We ran HSE06 on NaLu$_2$HF$_6$ (space group P1) and found that its calculated least direct gap is 6.49 eV, its density is 6.68 g/cm³ and its energy above competing phases is 31 meV/atom.
We ran HSE06 on La2Al3I12Cl3 (space group P21) and found that its calculated least direct gap is 4.15 eV.
When CoPtO$_3$ (space group R3c) is calculated with r2SCAN+U, the volume is 10.6 Å³/atom.
When SrCoH$_3$ (space group Pm$\bar{3}$m) is calculated with r²SCAN, the volume is 10.1 Å³/atom.
When NaFeS$_2$ (space group Cm) is calculated with r²SCAN, the largest atomic moment is 3.39 μB, the magnetisation is 0.00 T and the lead of parallel spins over the best other order is -445 meV per magnetic atom.
When La$_4$N$_2$S$_3$ (space group Pnnm) is calculated with r2SCAN+rVV10, the net magnetic moment is 0.00 μB/atom.
We ran r²SCAN on LiTi$_3$C$_2$ (space group P6$_3$/mmc) (no spin) and found that its calculated band gap is 0.00 eV.
We ran r2SCANh on K$_3$Mg$_4$Se$_4$Br$_3$ (space group Pmc2$_1$) and found that its net magnetic moment is 0.00 μB/atom.
When Li$_3$Cr$_3$VO$_8$ (space group C2/m) is calculated with r2SCAN+U, the largest atomic moment is 2.42 μB, the magnetisation is 0.17 T and the lead of parallel spins over the best other order is -32 meV per magnetic atom.
When BaHgO$_2$ (space group P6$_3$/mmc) is calculated with r²SCAN, the density is 6.65 g/cm³, the energy above competing phases is 37 meV/atom and the cohesive energy is 3.79 eV/atom.
When Pd$_4$Al (space group I4/m) is calculated with PBE, the shear modulus is 36.4 GPa and the Young's modulus is 102 GPa.
We ran r2SCAN+U+rVV10 on VMoBr$_6$ (space group P4$_2$/m) and found that its calculated least direct gap is 1.38 eV.
When CrPSe3 (space group R-3) is calculated with r2SCAN+rVV10, the net magnetic moment is 0.58 μB/atom.
When BaMo$_3$O$_3$N$_2$ (space group P$\bar{4}$m2) (compare: mixture) is calculated with PBEsol against the same mixture, the energy in PBEsol above the mixture of its competing phases is 48 meV per atom.
When LiYSn (space group P6$_3$/mmc) is calculated with r²SCAN, the shear modulus is 39.6 GPa and the Young's modulus is 96 GPa.
We ran PBE on CeRhSb (space group Pnma) and found that its density is 9.04 g/cm³, its energy above competing phases is -84 meV/atom, its cohesive energy is 5.23 eV/atom and its states at Fermi level is 0.70 per eV per atom.